Simulation summary

| Compound | Symmetry | System | Theory | Result |
|---|---|---|---|---|
| monoclinic HfY5P6 | C2/m | (010) surface, 5.9-Å-thick slab | DFT (PBEsol) | electronic density of states near the Fermi level (within about 0.2 eV) 0.401 states/eV per atom |
| Mo5Ir4Rh | P4/mmm | (110) surface, 5.8 Å film | DFT (r2SCAN) | electronic density of states near the Fermi level (within about 0.2 eV) 1.022 states/eV per atom |
| rhombohedral InHfSe2 | R3m | - | MS0 | electronic density of states near the Fermi level (within about 0.2 eV) 0.389 states/eV per atom; mean Fermi velocity ⟨v_F⟩ 5.291 10⁵ m/s |
| NbCaB4 | - | (11-20)-cut slab, ca. 8 Å thick, outermost calcium exchanged for magnesium | optB88-vdW | electronic density of states near the Fermi level (within about 0.2 eV) 0.429 states/eV per atom |
| tetragonal ordered In0.6Ga0.4Te0.6Se0.4 | I4/mmm | (100) surface, 6.2-Å-thick slab | hybrid DFT (HSE06) | electronic density of states near the Fermi level (within about 0.2 eV) 0.328 states/eV per atom |
| monoclinic NiCoRu2Ge4 | Cm | (010) surface, 9.3-Å-thick slab | DFT (r2SCAN) | electronic density of states near the Fermi level (within about 0.2 eV) 0.511 states/eV per atom |
| tetragonal InZn3Ca4 | I4/mmm | (100) surface, 7.8-Å-thick slab | r2SCAN+D3(BJ)-ATM | electronic density of states near the Fermi level (within about 0.2 eV) 0.795 states/eV per atom |
| TiCo2Al3 | P4/mmm | (110) surface, 6.0 Å film | DFT (LDA) | electronic density of states near the Fermi level (within about 0.2 eV) 0.936 states/eV per atom |
| cubic InZnBa2 | Fm-3m | (110) surface, 11.6-Å-thick slab | r2SCAN+SOC | electronic density of states near the Fermi level (within about 0.2 eV) 0.819 states/eV per atom |
| monoclinic SrSb2 | P21/m | - | optB88-vdW | electronic density of states near the Fermi level (within about 0.2 eV) 0.092 states/eV per atom |
| tetragonal Ru5V4Zr | P4/mmm | (110) surface, 6.3-Å-thick slab | DFT (r2SCAN) | electronic density of states near the Fermi level (within about 0.2 eV) 0.859 states/eV per atom |
| orthorhombic Sn4RhLa2 | Amm2 | (110) surface, 4.8-Å-thick slab | hybrid DFT (HSE06) | electronic density of states near the Fermi level (within about 0.2 eV) 0.440 states/eV per atom |